Calculated properties

Compound & Space group & System & Theory & Remark & E_form [eV per atom] \\
\hline
Bi4Te3S3 & Cm & - & rev-vdW-DF2 & - & -0.30 \\
ScInAl2O6 & Cm, no. 8 & - & r2SCAN+D3(BJ) & doubtful: it includes the strain energy of another functional's geometry & -2.99 \\
Pd9Ni2Se & P4/mmm & - & MACE-MPA-0 (machine-learned potential) & - & 0.02 \\
HfPd2NiGe2 & P-4m2 & - & r2SCAN & - & -0.33 \\
TaSiP & P4/nmm, no. 129 & - & PBEsol & - & -0.71 \\
TaNbCr2Co2 & Imm2 & - & PET-OMat-S (machine-learned potential) & - & -0.13 \\
NaLiSnF6 & P312, no. 149 & - & RPA@r2SCAN & - & -2.89 \\
ScMo2AlIn3 & Cmmm, no. 65 & Cmmm order with 50% unlike pairs & HSE06 & doubtful: it includes the strain energy of another functional's geometry & -0.05 \\
CoNi2Pt3Al6 & Pm, no. 6 & - & PBEsol & - & -0.79 \\
Y2NiZn3 & Pmm2, no. 25 & - & WC & doubtful: it includes the strain energy of another functional's geometry & -0.41 \\
Ba4RhP & C2/m, no. 12 & - & MACE-MPA-0 (machine-learned potential) & - & -0.50 \\
TaTiNb5Pd & Immm, no. 71 & - & MS-B86bl & doubtful: it includes the strain energy of another functional's geometry & -0.06 \\
RhCu5 & P-3m1, no. 164 & - & r2SCAN & - & 0.03 \\
Ag4InGaAl2S8 & Amm2, no. 38 & - & PBEsol & - & -0.59 \\
stannite Cu2CdGeSe4 & - & - & PBEsol & - & -0.32 \\
Hf3V2In3 & Immm & - & r2SCAN & - & -0.05 \\